* melt-quenched amorphous InGaZnO₄ (quench rate 270 K/ps), O atom (bonded to 1 In, 1 Ga and 2 Zn; 2.56 Å from the defect) at an O vacancy (charge +2; the missing O was bonded to 1 In and 2 Zn; nearest metals Zn at 1.9 Å, Zn at 2.3 Å, In at 2.4 Å, Zn at 3.3 Å and In at 3.3 Å): DFT (r2SCAN) (remark: not checked against measurements; a learned potential made the glass; without the cell's charged background, about 0.2 eV higher per unit of positive charge; with the core hole its sign may differ) initial-state O 1s binding-energy shift (relative to its element's mean in the defect-free film) 0.40 eV, initial-state O 1s binding-energy shift (relative to the same atom without the defect) 0.05 eV